Computed values

The (0 0 1) face of MnSe₄Ta₂ (C2/m) (Se-terminated, with Mn and Ta beneath) was studied in DFT-r2SCAN, where its work function equals 4.2 eV.
The (1 3 2) face of MgS₃Zn₂ (Imm2) (MgS3Zn2-terminated, with MgS3Zn2 beneath) was studied in DFT-r2SCAN, where its average surface energy equals 0.58 J m⁻² and its mean direction-averaged surface stress (tensile positive) equals 0.1 N/m.
The (1 1̄ 0) face of Tm₂(C₂O₄)₃·6H₂O (P1̄) (terminated by 3 H, with OH₂ (out of O₃H₂), H, 2 O, 2 O (out of O₃H₂) and C beneath, from the bulk band edges) was studied in DFT-HSE06 (remark: 4f levels left out), where its CBM depth below vacuum equals 1.9 eV.
A pair made of gallium on the arsenic site and substitutional copper on the gallium site in zinc-blende AsGa (F4̄3m) was studied in DFT-r2SCAN (remark: Cu_Ga–Ga_As can rearrange into a lower defect), where its association energy for (Cu_Ga–Ga_As)× from Cu_Ga′ + Ga_As• (positive means attraction) equals 1.32 eV, its association energy for (Cu_Ga–Ga_As)′ from Cu_Ga′ + Ga_As× (positive means attraction) equals 1.06 eV and its association energy for (Cu_Ga–Ga_As)′′ from Cu_Ga′ + Ga_As′ (positive means attraction) equals 0.81 eV.
The (100) surface of KBiP2S7 (P21/c) (ending in S over S and BiS) was studied in r2SCAN+rVV10, where its surface energy equals 0.3 J m⁻².
Within DFT-HSE06, the (0 1 0) face of F₂OV (P1) (F-terminated, with F and V₂OF beneath, from the bulk band edges) is found to have an ionization potential (IP) of 7.9 eV.
Within DFT-r2SCAN, the (1 1 1) face of AlCo₂Hf (Fm3̄m) (terminated by half a layer of Co, with Al beneath) is found to have a work function of 4.1 eV.
A neutral yttrium vacancy in Ga₂Y (P6/mmm) (yttrium chemical potential at its upper limit) was studied in DFT-r2SCAN, where its formation energy before geometry optimization equals 4.12 eV.